Calculations on SrZrN2 (R-3m) with vdW-DF2 yield a cell volume per atom of 15.6 A^3/atom.
Calculations on Au2Al (Cmc21) with optB86b-vdW yield an electronic density of states near the Fermi level (within about 0.2 eV) of 0.269 states/eV per atom.
Calculations on Sr4Zr3PbO12 (Im-3m) (on the lattice of Ba4Zr3PbO12) with WC yield a theoretical bandgap of 2.34 eV.
With PBEsol, we obtain for NdCsSe₂ (R-3m) a largest local spin magnetic moment μ_spin of 2.950 μB.
With PBEsol+DMFT, we obtain for MnZnF₆ (R-3) (cell parameters taken from ZnIrF₆) a maximum dynamically screened moment of a d shell in the paramagnetic state of 2.975 μB and a maximum equal-time d-shell moment of 3.123 μB.
Calculations on magnesium orthovanadate (Cmce) (+3.6% [001] uniaxial strain) with PBE0 yield a theoretical min. direct gap of 5.745 eV. Measurements on unstrained Mg3V2O8 (Cmce) find an optical gap of 3.85 eV (fundamental absorption boundary, optical absorption).
Calculations on Heusler ZrAu2In (Fm-3m) with WC yield a lowest ω_opt(Γ) (< 0 if imaginary) of 92.61 1/cm.
With PBEsol, we obtain for Mg₅S₃Se₂ (Cm) ((001) biaxial strain, ε = -1.2%) a strain energy of 1.314 meV/atom and an average of the two in-plane principal stresses (tension taken as positive) of -0.738 GPa.
Calculations on CGe2Si5 (P3m1) with SCAN yield an electronic density of states near the Fermi level (within about 0.2 eV) of 0.058 states/eV per atom.
Calculations on RuNiMo (P-6m2) with HSE06 (remark: without LO-TO splitting) yield a maximum zone-center phonon frequency (no LO-TO splitting) of 288 1/cm.
With MACE-MPA-0 (machine-learned potential), we obtain for MnPd2PtO6 (Cmmm) (-0.75% biaxial strain in the (001) plane) a cell volume per atom of 11.6 A^3/atom.
With PBEsol, we obtain for Zr3MoN4 (Pmm2) an electronic density of states near the Fermi level (within about 0.2 eV) of 0.430 states/eV per atom, a Hill shear modulus of 155.2 GPa, a Hill-averaged Young's modulus of 394.2 GPa, a ν_VRH of 0.270, a polycrystalline longitudinal elastic wave velocity v_l of 7.898 km/s and a polycrystalline transverse sound velocity of 4.436 km/s.